Simulation summary

Within HSE06, neutral gold on the silver site (AuAg) in In3CuAgAu in C2/m (36 atoms/cell) is found to have a density of states within about 0.4 eV of the Fermi energy of 0.289 states/eV per atom. Within HSE06, a (100) slab of Zn2PtTi5 in I4/mmm (d_slab = 9.5 Å) (remark: doubtful: it includes the strain energy of another functional's geometry) is found to have a surface energy γ of 1.87 J m-2.